DFT results

formula	space group	system	theory	remark	result
wurtzite AlN	P63mc	Ge on Al's site next to Y on Al's site, charge +1, atom: Ge with 4 N at 1.84 to 1.89 Å, part of the defect	r2SCAN ΔSCF	such values missed their lab check	Ge 2p BE shift referenced to the germanium-on-aluminum defect with charge +1 -0.10 eV; Ge 2p BE shift due to initial-state effects, relative to the Ge-on-Al defect at q = +1 -0.07 eV; Ge 2p XPS shift due to final-state effects (referenced to germanium substituting for aluminum in the +1 charge state) -0.03 eV
α-quartz GeO2	P3121	P on Ge's site next to a vacancy of Ge, charge -1, atom: Ge with 5 O at 1.77 to 1.94 Å, 3.1 Å from the defect	PBEsol ΔSCF on r2SCAN geometries	such values missed their lab check	Ge 2p core-level binding energy shift from the defect-free crystal -0.69 eV
diamond-cubic Ge	-	Pd substitutional, at the measured lattice, charge 0, atom: Ge with 1 Pd at 2.41 Å and 3 Ge at 2.45 to 2.48 Å, 2.4 Å from the defect	r2SCAN ΔSCF	such values missed their lab check; the ground state's spin is unsure; one k-point can split like atoms by about 0.3 eV; less sure, as charge may have moved towards the hole	Ge 2p core-level binding energy shift from the defect-free crystal -0.19 eV; core-hole screening component of the germanium 2p XPS chemical shift vs. the defect-free crystal -0.17 eV
GeO2/Ge(001) (model 2)	-	Ge atom (bonded to 3 Ge at 2.46 to 2.51 Å; 0.0 Å from the defect's centre; 2.0 Å into the Ge from the interface) at a Ge dangling bond (backed by three Ge) (charge -1; 2.0 Å into the Ge from the interface) in a stack	PBEsol ΔSCF on HSE06 geometries	atoms' shifts narrowly missed their lab check; one small model of the interface	XPS binding-energy shift of Ge 2p from the same atom's defect-free value -0.85 eV; initial-state component of the Ge 2p CLS vs. the same atom in the defect-free cell -0.76 eV; final-state contribution to the Ge 2p core-level shift relative to the same atom without the defect -0.09 eV
coherently strained Si0.5Ge0.5 on (001) silicon	-	Ge atom (bonded to 1 Si at 2.43 Å and 2 Ge at 2.46 to 2.61 Å; 2.0 Å from the defect's centre; 4.9 Å into the Si0.5Ge0.5 from the interface) at a Si vacancy (charge -1; spin moment 1 μB; 3.5 Å into the Si0.5Ge0.5 from the interface) in a stack	PBEsol ΔSCF on HSE06 geometries	atoms' shifts narrowly missed their lab check; one small model of the interface; the mean of any spin-split line; includes a move of the unpaired electrons, which photoemission may not show	XPS binding-energy shift of Ge 2p from the same atom's defect-free value -0.39 eV
monoclinic ZrO2	P2_1/c, #14	Ge dopant on a Zr site adjacent to a Sr dopant on a Zr site, charge -2, atom: Ge with 6 O at 1.81 to 2.07 Å, part of the defect	HSE06 ΔSCF on r2SCAN geometries	such values missed their lab check	Ge 2p BE shift referenced to the germanium-on-zirconium defect with charge 0 -0.45 eV